- a 5-layer stack of WS2 in AbA BcB CaC AcA BaB stacking, sites lettered from the bottom, anions in capitals: HSE06 on r2SCAN+rVV10 geometries (remark: not checked against measurements) CBM energy at the K point referenced to the top-surface vacuum level -3.849 eV, proportion of the conduction-band-edge state localised in layer 1 from the bottom 100 %, proportion of the conduction-band-edge state localised in layer 2 from the bottom 0.00 %, proportion of the conduction-band-edge state localised in layer 3 from the bottom 0.00 %, proportion of the conduction-band-edge state localised in layer 4 from the bottom 0.00 %, proportion of the conduction-band-edge state localised in layer 5 from the bottom 0.00 %
- 5-layer stack of GaS in AbbA BccB AbbA BccB AbbA stacking, bottom-up stacking notation, uppercase anions: HSE06 on r2SCAN+rVV10 geometries (remark: not checked against measurements) CBM energy at the M point referenced to the top-surface vacuum level -3.700 eV, proportion of the conduction-band-edge state localised in layer 1 from the bottom 2 %, proportion of the conduction-band-edge state localised in layer 2 from the bottom 27 %, proportion of the conduction-band-edge state localised in layer 3 from the bottom 42 %, proportion of the conduction-band-edge state localised in layer 4 from the bottom 27 %, proportion of the conduction-band-edge state localised in layer 5 from the bottom 2 %
- 5-layer stack of BN in Ab Ca Ac Ba Ab stacking, bottom-up stacking notation, uppercase anions: r2SCAN+rVV10 (remark: not checked against measurements) CBM energy at the M point referenced to the top-surface vacuum level -1.348 eV, proportion of the conduction-band-edge state localised in layer 1 from the bottom 12 %, proportion of the conduction-band-edge state localised in layer 2 from the bottom 36 %, proportion of the conduction-band-edge state localised in layer 3 from the bottom 34 %, proportion of the conduction-band-edge state localised in layer 4 from the bottom 16 %, proportion of the conduction-band-edge state localised in layer 5 from the bottom 3 %
- a 5-layer stack of WSe2 in AbA CaC AcA CaC AbA stacking, sites lettered from the bottom, anions in capitals: HSE06 on r2SCAN+rVV10 geometries (remark: not checked against measurements) conduction band minimum at 0.53 of the way along Γ–K relative to the top vacuum level -3.666 eV, proportion of the conduction-band-edge state localised in layer 1 from the bottom 6 %, proportion of the conduction-band-edge state localised in layer 2 from the bottom 25 %, proportion of the conduction-band-edge state localised in layer 3 from the bottom 38 %, proportion of the conduction-band-edge state localised in layer 4 from the bottom 25 %, proportion of the conduction-band-edge state localised in layer 5 from the bottom 6 %
- 5-layer stack of MoS2 in AbA BcB CbC BaB AbA stacking, bottom-up stacking notation, uppercase anions: r2SCAN+rVV10 (remark: not checked against measurements) CBM energy at the K point referenced to the top-surface vacuum level -4.495 eV, proportion of the conduction-band-edge state localised in layer 1 from the bottom 100 %, proportion of the conduction-band-edge state localised in layer 2 from the bottom 0.00 %, proportion of the conduction-band-edge state localised in layer 3 from the bottom 0.00 %, proportion of the conduction-band-edge state localised in layer 4 from the bottom 0.00 %, proportion of the conduction-band-edge state localised in layer 5 from the bottom 0.00 %